1. Al3AsP2 (space group Imm2, orthorhombic), ε_biax = +2.4% in the (001) plane, all other strains zero: DFT (LDA) E_strained − E_unstrained 13.24 meV/atom, average in-plane stress (tensile positive) 4.121 GPa
2. Be5CoO6 (space group Cm): DFT (LDA) (remark: not the ground state) largest on-site spin moment 2.212 μB
3. Cl4PtRb2 (space group P4/mmm, tetragonal): DFT-PBEsol static dielectric constant κ 5.1
4. CuAu-ordered In0.5Ga0.5P (space group P-4m2, tetragonal): GFN1-xTB (tight binding) modulus of rigidity (Hill average) 32.28 GPa, Young's modulus E in the Hill approximation 84.28 GPa, elastic constant C11 120.8 GPa, elastic constant C12 38.40 GPa, elastic constant C13 57.20 GPa, elastic constant C33 102.8 GPa